## beta-gallium sesquioxide in No. 12, substitutional Hf impurity at the Ga site next to a substitutional Sn impurity at the Ga site (HfGa–SnGa)
HSE06 results
remark: shallow levels aren't counted
charge state stable across the entire band gap: 2 e

## α-aluminum(III) oxide in No. 167, substitutional C impurity at the Al site next to a H interstitial (C_{Al}–H_{i})
r2SCAN results
remark: C_Al–H_i(-4) can rearrange into a lower defect; some electrons of C_Al–H_i(-4) may be the host's own; C_Al–H_i(-4) may not be converged; the host may rearrange around C_Al(-3)
pair binding energy for C_{Al}′′′ + H_{i}′ -> (C_{Al}–H_{i})′′′′ (positive = bound): 1.83 eV

## rubidium cadmium trichloride in No. 62, Rb self-interstitial (Rb_{i}), in the growth limit that most favours this defect
r²SCAN+rVV10 with HSE06 band edges results
remark: further charges may be stable
defect formation energy of the +1 charge state for E_F at the valence band edge: -0.56 eV
defect formation energy of the 0 charge state for E_F at the valence band edge: 3.49 eV

## bismuth tungsten oxide in No. 29, O-site vacancy (VO), site 4a: 0.24 0.5 0.78
DD-RSH-CAM results
remark: further charges may be stable
transition level (0/+2) above E_v: 3.18 eV
transition level (0/+2) below E_c: 0.77 eV

## Ti2Si in I4/mcm, (100) surface, ending in Ti over Si
r2SCAN results
surface formation energy: 2.86 J/m²

## Ca5AuZn2 in I4/mcm, (110) surface, ending in half a plane of Ca2Au2 over 2 Ca
r2SCAN results
surface formation energy: 0.75 J/m²

## La6MoO12 in No. 148, neutral La-site vacancy (VLa), at the La-rich extreme
r2SCAN results
E_f: 12.06 eV

## W0.75Cr0.25B in No. 141, statistically disordered mixed crystal
r2SCAN results
mean abs. μ_spin in Cr spheres: 1.34 μ_B

## WMo2 in Fmmm, (111) surface, ending in Mo over W
r2SCAN results
work function φ: 4.26 eV

## Sc6In2O (110) surface in No. 225, outermost layer Sc2In2O, subsurface 4 Sc
r2SCAN results
work function φ: 3.51 eV

## Hf0.875Ti0.125O2 in P21/c, random alloy
r2SCAN results
energy of mixing: 10.9 meV per atom
symmetric Margules parameter W: 0.299 eV per shared site
volumetric mass density: 9.48 g/cm3
excess volume relative to Vegard's law: 0.4 %

## orthorhombic divanadium pentoxide in No. 59, O-site vacancy (v_{O}), reduced coordinates (0.25, 0.1, 0.49), position 4e
r²SCAN+rVV10 with HSE06 band edges results
remark: further charges may be stable
PL FWHM (300 K, hole capture, initial charge +1): 0.59 eV

## BaAg2SnS4 (011) surface in No. 23, outermost layer half a layer of Ba, subsurface S, from the bulk band edges
r2SCAN results
ionization potential (IP): 3.46 eV

## NiAs-type MgTe in P63/mmc, Sb on Te's site, in the growth that favours it most
r²SCAN+rVV10 with HSE06 band edges results
defect formation energy of the +3 charge state for E_F at the valence band edge: 0.85 eV
defect formation energy of the +2 charge state for E_F at the valence band edge: 0.77 eV
defect formation energy of the +1 charge state for E_F at the valence band edge: 0.84 eV
defect formation energy of the 0 charge state for E_F at the valence band edge: 0.95 eV
defect formation energy of the -1 charge state for E_F at the valence band edge: 1.50 eV

## zircon-type scandium(III) phosphate in No. 141, substitutional Zr impurity at the Sc site (ZrSc)
r²SCAN with HSE06 band edges results
N_unpaired (q = +1): 0.00
N_unpaired (q = 0): 1

## Sr3Ga2P4 in C2/c, (110) surface, ending in GaP over Sr
r2SCAN results
vertical relaxation of surface gallium (negative towards the centre of the slab): -0.45 angstrom
vertical relaxation of surface phosphorus (negative towards the centre of the slab): 0.15 angstrom

## rock-salt SrO in Fm-3m, Sr migration by the interstitial mechanism, charge: 2, path: the easiest
HSE06 on a learned potential's paths results
migration barrier: 0.46 eV

## B0.923Ga0.077P in No. 216, statistically disordered mixed crystal
r2SCAN results
average B–P nearest-neighbor distance: 1.98 angstrom
average Ga–P nearest-neighbor distance: 2.22 angstrom

## silver metagermanate in No. 19
r2SCAN results
volume: 14.3 A^3/atom

## weberite calcium pyroantimonate, O-site vacancy (VO), Wyck. 8h, x/a = 0, y/b = 0.09, z/c = 0.27
HSE06 results
remark: further charges may be stable
transition level (0/+2) above E_v: 2.42 eV
transition level (0/+2) below E_c: 1.36 eV

## BaMg2Bi2 (101) surface in No. 139, outermost layer half a layer of Ba, subsurface Mg, from the bulk band edges
r²SCAN+rVV10 results
electron affinity (EA): 2.19 eV

## Ca2Zr3O8 in No. 12, Ca-site vacancy (VCa), in the growth limit that most favours this defect
r²SCAN with HSE06 band edges results
remark: further charges may be stable
defect formation energy of the +3 charge state for E_F at the valence band edge: 1.55 eV
defect formation energy of the +2 charge state for E_F at the valence band edge: 2.72 eV
defect formation energy of the +1 charge state for E_F at the valence band edge: 4.17 eV
defect formation energy of the 0 charge state for E_F at the valence band edge: 5.47 eV
defect formation energy of the -1 charge state for E_F at the valence band edge: 6.16 eV
defect formation energy of the -2 charge state for E_F at the valence band edge: 7.61 eV

## GeNb3O6 in No. 193, neutral Nb-site vacancy (VNb), lattice site 2a (0 0 0.25), μ_Nb at the Nb-rich limit
r2SCAN results
remark: Another defect let the crystal relax to a form that is 14 meV per atom lower, so the crystal is unstable at 0 K
E_f: 1.62 eV

## IrSbS4 in No. 12
r²SCAN+rVV10 results
energy per unit area required to peel a layer from the bulk: 18.6 meV/Å^2
energy per atom required to isolate a layer from the bulk: 69 meV per atom
exfoliation energy from a more stable stacking: 19.0 meV/Å^2